{"compound": "ordered AlSb0.125As0.875", "space_group": "F-43m, no. 216", "system": "W_i, an ordered alloy", "method": "DD-RSH-CAM", "W–Al nearest-neighbour bond length for charge +2 [angstrom]": 2.63, "W–Al nearest-neighbour bond length for charge +1 [angstrom]": 2.57, "W–Al nearest-neighbour bond length for charge 0 [angstrom]": 2.57}